DFT results

Calculations on Zn4S2SeTe (P3m1) with HSE06 hybrid DFT yield a calculated energy gap of 1.40 eV.
With HSE06 hybrid DFT, we obtain for a sheet of ordered MoSSe0.5Te0.5 (biaxial in-plane strain ε = +0.8%) a mean distance to the closest neighbouring atom of 2.460 Å, a distance between the outermost atomic planes of 3.486 Å, a minimum distance from Te to its nearest neighbors of 2.691 Å and a maximum first-shell bond length around tellurium of 2.696 Å.
With WC, we obtain for MnFe5Pd2 (I4/mmm) a density of states within about 0.2 eV of the Fermi energy of 1.167 states/eV per atom, a spin polarization near the Fermi level of -39.21 % and a highest spin moment of any atom of 3.015 μB.
Calculations on HgKSe (C2/m) with r2SCAN meta-GGA yield a calculated smallest direct gap of 1.056 eV.
With HSE06 hybrid DFT, we obtain for Co2Ag2Ir3 (Cm) (-0.8% biaxial strain in the (001) plane) (remark: doubtful: it relaxed to a cell whose proportions differ from the given one's by over 8%) a net spin moment of 0.88 Bohr magnetons per atom.
With MACE-MPA-0 (machine-learned potential), we obtain for AuInSnTe4 (I-4) a modulus of rigidity (Hill average) of 11.01 GPa, a Hill Young's modulus EH of 28.69 GPa, an elastic constant C11 of 31.66 GPa, an elastic constant C12 of 19.29 GPa, an elastic constant C13 of 20.52 GPa and an elastic constant C33 of 35.45 GPa.
With r2SCAN meta-GGA, we obtain for Mg2GeSiO6 (Cc) a calculated smallest direct gap of 4.233 eV.
Calculations on Heusler AlRu2Ti with r2SCAN meta-GGA yield an elastic constant C44 of 98.98 GPa, a Voigt-Reuss-Hill Poisson ratio ν_VRH of 0.306, a longitudinal sound velocity vl (polycrystalline) of 6.592 km/s, a vt (polycrystal) of 3.487 km/s and a Debye temperature from elastic constants of 483.1 K.
Calculations on Se2SnZn (P3m1) (4 GPa) with r²SCAN+D3(BJ) yield a volume strain εV of -9.908 %.
With MACE-MPA-0 (machine-learned potential), we obtain for ZrTi2MoZn2 (Cmmm) (+3% uniaxial strain along [001]) a strain energy of 5.452 meV atom⁻¹ and a uniaxial stress σ (positive in tension) of 3.497 GPa.
With DFT (PBEsol), we obtain for ordered Ba0.25Sr0.5Ca0.25MgCoGe2 (I4/mmm) a calculated energy gap of 0.00 eV.
Calculations on cesium hydrosulfide (CsHS) (P21/m) (at the lattice parameters of CsHSe) with HSE06 hybrid DFT yield a calculated smallest direct gap of 3.995 eV and a hole effective mass (harmonic mean over directions) of 1.431 m0.
With SevenNet-0 (machine-learned potential), we obtain for F4RbSb (C2) a volume of 21.0 Å3/atom.
Calculations on Mg7S5Se2 (R-3m) with HSE06 hybrid DFT yield a calculated smallest direct gap of 3.844 eV.
With r2SCAN meta-GGA, we obtain for Rb2MnBr4 (I4/mmm) (remark: not the ground state) a modulus of rigidity (Hill average) of 8.25 GPa, a Hill Young's modulus EH of 21.66 GPa, an elastic constant C11 of 35.98 GPa, an elastic constant C12 of 8.80 GPa, an elastic constant C13 of 12.02 GPa and an elastic constant C33 of 36.31 GPa.
Calculations on silicon tetrachloride (SiCl4) (I-43m) (1.5 GPa) with DFT-LDA yield a hole effective mass (harmonic mean over directions) of 1.333 m0.